DFT results

Crystal  Space group  Case  Functional  Remark  Ionization energy [eV]
Zn2PBr  R3m  sheet, 2 layers  PBE+D3(BJ)  doubtful  4.11